Simulation summary

| Formula | Symmetry | System | measured | Functional | Remark | Result |
|---|---|---|---|---|---|---|
| BaHfP2O8 | C2/m | As on the P site, substituted fraction x = 1/6 | - | HSE06 | - | calculated max. energy gap near EF 6.763 eV; calculated HOMO-LUMO energy gap ΔEHL 6.763 eV |
| Pt5InGe | P4/mmm | neutral In vacancy, 28-atom cell, from the pure elements | - | HSE06 | doubtful: it includes the strain energy of another functional's geometry | formation enthalpy 4.10 eV |
| BaMnP2Se8(10-10) surface | P-3 | 10.5 Å slab | - | WC | - | net magnetization 0.25 μB per atom |
| BiGaO3 | Pmc2_1 | Mg on the Bi site, substituted fraction x = 1/6 | - | r²SCAN | - | ΔE_sub -1.21 eV |
| La3Ir2 | R-3 | - | - | MS0 | - | electronic density of states near the Fermi level (within about 0.4 eV) 0.759 states/eV per atom |
| KNa2NiO2 | I4/mmm | - | - | PBEsol+SOC | - | net magnetization 0.17 μB per atom |
| HfPd9Zn2 | P4/mmm | Mg substituting for Zn, 1 in 4 | - | HSE06 | - | ΔE_sub -0.65 eV |
| tetragonal barium molybdate(001) surface | - | 9.5 Å slab | - | HISS | - | electron affinity 2.35 eV |
| Hf5C4N(100) surface | I4/m | 10.9 Å slab | - | r²SCAN | - | calculated bandgap energy 0.00 eV |
| Zr2Ni2Li | P4/mbm | - | - | SevenNet-l3i5 (machine-learned potential) | - | elastic tensor component C44 40.42 GPa; highest phonon frequency at q = 0 for the cell used in the calculation 361.2 cm-1; Poisson's ratio (Hill) 0.382; longitudinal sound velocity vl (polycrystalline) 5.069 km s⁻¹; S-wave velocity of the polycrystalline material 2.213 km s⁻¹; elastic Debye temperature θD 291.1 K |
| LaYPd6 | P4/mmm | - | - | r²SCAN | - | electronic density of states near the Fermi level (within about 0.4 eV) 0.353 states/eV per atom |
| Hf5IrGa2 | Fmmm | neutral Ir on the Ga site, 32-site supercell | - | r²SCAN | - | avg. 1NN radial relaxation around the defect (+ outward, − inward) -0.011 Å; maximum atomic displacement in the host lattice 0.131 Å |
| ZrTiTe4 | P2/m | Li on the Ti site, substituted fraction x = 1/4 | - | r2SCAN+rVV10 | - | electronic density of states near the Fermi level (within about 0.4 eV) 0.385 states/eV per atom |
| PbSnS2 | R-3m | Sb on the Sn site, substituted fraction x = 1/7 | undoped PbSnS2 (Pnma): optical gap 1.05 eV | HSE06 | - | calculated HOMO-LUMO energy gap ΔEHL 0.000 eV; calculated max. energy gap near EF 0.221 eV |
| Cs2GeCl5Br(100) surface | I4mm | 14.7 Å slab | - | r²SCAN | - | E_vac − E_VBM 7.01 eV |
| RuPt(11-20) surface | P-6m2 | 4.1 Å slab | - | LDA | - | work function Φ 5.40 eV |
| LiPoO2Br | P2_1/m | - | - | r²SCAN | - | smallest interatomic separation 1.914 Å |
| rutile tin dioxide | P4_2/mnm | Au on the Sn site, 25% Au-doped | - | LDA | - | calculated HOMO-LUMO energy gap ΔEHL 0.000 eV |
| HfCo4Zn8 | C2/m | neutral Zn-site vacancy (14-fold site), 26-site supercell | - | HSE03 | - | electronic density of states near the Fermi level (within about 0.4 eV) 0.318 states/eV per atom; spin polarisation near the Fermi level 4.61 %; net μ_spin per cell 13.51 μ_B; largest local magnetic moment (spin contribution) 1.814 μ_B |
| CeTiGe | I4/mmm | - | - | WC | - | electronic density of states near the Fermi level (within about 0.2 eV) 2.752 states/eV per atom; spin polarisation near the Fermi level 39.91 %; largest local magnetic moment (spin contribution) 0.579 μ_B |
| MgCoO3(0001) surface | R-3 | 9.0 Å slab | - | PBEsol | - | E_vac − E_VBM 6.80 eV |
| BaLaNO(100) surface | Pca2_1 | 11.1 Å slab | - | HSE06 | - | calculated bandgap energy 1.36 eV |
| CoPtNi3(110) surface | I4mm | 3.6 Å slab | - | r²SCAN | doubtful: it includes the strain energy of another functional's geometry | surface energy 2.25 J m⁻² |
| Ge2STe(100) surface | P2_1/m | 17.3 Å slab | - | r²SCAN | doubtful: the cells may differ in a second way, such as a distortion that only some of them made, so their differences needn't come from the stated change | calculated bandgap energy 1.08 eV |
| Mg4ZrNb3N8 | R-3m | neutral Zr on the Mg site (site 1 of 2), pure-element reservoirs, 32-atom supercell | - | PET-MAD-S 1.6 (machine-learned potential) | - | formation enthalpy -1.45 eV |
| cesium arsenide | P6_3cm | neutral Cs-site vacancy (next to 3 As and 9 Cs), 24-site supercell, μ_Cs at the Cs-rich limit | - | r2SCAN+rVV10 | - | formation enthalpy 1.18 eV |
| Pb7S2Se2Te3(110) surface | P-1 | 8.5 Å slab | - | r2SCAN+rVV10 | - | surface energy 0.47 J m⁻² |
| NbPd6Cu | P4/mmm | neutral Pd-site vacancy (next to 4 Nb and 8 Pd), 32-site supercell | - | r2SCAN+D3(BJ) | - | electronic density of states near the Fermi level (within about 0.4 eV) 0.662 states/eV per atom |
| SbSeCl | P3m1 | 2D form, 3-layer slab | - | HSE06+D3(BJ) | - | calculated minimum vertical band gap 0.540 eV |
| MnNi3TeSe3 | R3m | - | - | MS1 | doubtful: it includes the strain energy of another functional's geometry | energy relative to the composition-weighted average of MnNi3Se4 and MnNi3Te4 in their P-43m forms 12.73 meV/atom |
| BaCaIr2N2 | P-4m2 | neutral Ir-site vacancy, 24-site supercell | - | v2-sregTM | - | electronic density of states near the Fermi level (within about 0.4 eV) 0.265 states/eV per atom |
| In2GaAlP4 | Pc | neutral In on the Al site, pure-element reservoirs, 32-atom supercell | - | PBEsol+D3(BJ) | doubtful: it includes the strain energy of another functional's geometry | formation enthalpy 0.54 eV |